DFT results

Q: What does rev-vdW-DF2 give for AlCl3 on Al-terminated Al3Ta(110) with a preadsorbed CH3O density of 8.6 × 10¹⁴ cm⁻² (1.4 nm² cell) (remark: the surface itself rearranges; the layer rearranges into a lower form than its reference; it may split as it lands)?
A: The Al–Cl bond length in the adsorbate is 2.10 angstrom.